Computed values

We ran PBE on the point defect Cu_i× in rhombohedral tetraaluminium tricarbide (28 atoms/cell) and found that its calculated gap between filled and empty levels is 0.000 eV.
We ran PBE on the point defect Bi_Sn in SnPbSeTe (space group #160) (substituted fraction x = 1/7) and found that its calculated gap between filled and empty levels is 0.000 eV.
We ran PBEsol on S substituting for As (next to 2 Ga and 2 In) in In3GaAs3Bi (space group Amm2) (1 in 12) and found that its calculated gap between filled and empty levels is 0.000 eV.
We ran HSE06 on Fe substituting for Si in GeSiO4 (space group C2221) (1 in 4) and found that its calculated gap between filled and empty levels is 2.475 eV, its net spin moment of the cell is 4 μB and its largest spin moment on one atom is 3.369 μB.
We ran PBEsol on a neutral W-on-Ni antisite in NiWO4 (space group P2/c) (24-atom cell) (remark: not the ground state; doubtful: the moment doesn't fit the electron count, so bands are partly filled on this k-mesh) and found that its calculated gap between filled and empty levels is 0.000 eV.
We ran PBEsol on the point defect Al_Hg (site 1 of 3) in Hg3Cd3Se2Te4 (space group #1) (substituted fraction x = 1/6) and found that its calculated gap between filled and empty levels is 0.000 eV.
When Pb substituting for Ga (site 3 of 4) in Ga4Se3S (space group P3m1) (6.25% Pb) is calculated with HSEsol (remark: doubtful: a missing or small moment may come from starting with too little spin, or none), the calculated gap between filled and empty levels is 0.000 eV, the net spin moment of the cell is 0.000 μB and the largest spin moment on one atom is 0.000 μB.
When a neutral Cl vacancy in Ca2AsCl (space group P3m1) (under +1.5% of biaxial strain in the (0001) plane (on the ordered crystal's own axes), 36-atom cell) is calculated with HSEsol, the calculated gap between filled and empty levels is 0.715 eV and the largest spin moment on one atom is 0.021 μB.
When the point defect Sn_Si× (next to 2 Ge and 2 Si) in Si4Ge3Sn (space group #1) (32 atoms/cell) is calculated with PBE, the calculated gap between filled and empty levels is 0.107 eV.
When the point defect V_O× (site 1 of 8) in Al3GaMg2O8 (space group #8) (28 atoms/cell) is calculated with PBE0@PBE, the calculated gap between filled and empty levels is 2.846 eV.
When AlIn5N6 (space group #156) is calculated with WC, the calculated gap between filled and empty levels is 0.021 eV.
We ran revTPSS on the point defect As_Si (site 2 of 4) in Ge3Si7 (space group #44) (doped with 14.3% arsenic) and found that its calculated gap between filled and empty levels is 0.000 eV.